NiCuSr2N2 [Pmmm]
functional: r²SCAN
resistivity times mean free path along worst axis: 264 ×10⁻¹⁶ Ω m²

AlZn3Nb12 [Pmmm]
functional: r²SCAN
resistivity times mean free path along worst axis: 13.5 ×10⁻¹⁶ Ω m²

Ti2ZrN4 [Cmcm]
functional: r²SCAN
resistivity times mean free path along worst axis: 163 ×10⁻¹⁶ Ω m²

InPt6Mg [P4/mmm]
functional: r²SCAN
resistivity times mean free path along worst axis: 9.28 ×10⁻¹⁶ Ω m²

RuMg6Te2 [P-62m]
functional: r²SCAN
resistivity times mean free path along worst axis: 64.9 ×10⁻¹⁶ Ω m²
spin polarisation of current: 27 %

Au2Cu3Ge [Cmmm]
functional: r²SCAN
resistivity times mean free path along worst axis: 16.7 ×10⁻¹⁶ Ω m²

MgRhGe [Pnma]
functional: r²SCAN
resistivity times mean free path along worst axis: 22.6 ×10⁻¹⁶ Ω m²

Al4NiLa [Pmma]
functional: r²SCAN
resistivity times mean free path along worst axis: 22.5 ×10⁻¹⁶ Ω m²

Au2Mg [Cmcm]
functional: r²SCAN
resistivity times mean free path along worst axis: 10.5 ×10⁻¹⁶ Ω m²

Al2BaGe2 [Pnma]
functional: r²SCAN
resistivity times mean free path along worst axis: 689 ×10⁻¹⁶ Ω m²

Sn4Cu2SrBa [Amm2]
functional: r²SCAN
resistivity times mean free path along worst axis: 50.9 ×10⁻¹⁶ Ω m²

Ag2ScY3 [P4/mmm]
functional: r²SCAN
resistivity times mean free path along worst axis: 86.8 ×10⁻¹⁶ Ω m²

Ti8Ta [I4/mmm]
functional: r²SCAN
resistivity times mean free path along worst axis: 7.38 ×10⁻¹⁶ Ω m²

AlMg3Ca4 [P4/mmm]
functional: r²SCAN
resistivity times mean free path along worst axis: 17.0 ×10⁻¹⁶ Ω m²

In2Pd4Zr3 [P-3m1]
functional: r²SCAN
resistivity times mean free path along worst axis: 30.5 ×10⁻¹⁶ Ω m²

Ni4Y2GeSi3 [P-4m2]
functional: r²SCAN
resistivity times mean free path along worst axis: 17.7 ×10⁻¹⁶ Ω m²